r²SCAN+rVV10 predicts that a gain peak (mostly the Si-H stretch of SiH3 bonded to Ge) in the infrared difference spectrum (after less before, reacting groups only, field normal to the surface, 20 cm-1 line width) of the step SiH4(g) → SiH3* + H* (at two bonded surface atoms (bare Ge and bare Ge)) on otherwise H-covered Si(110) (1.3 nm² cell) (remark: the product may have lower forms) has a harmonic frequency ω of 2197 cm⁻¹.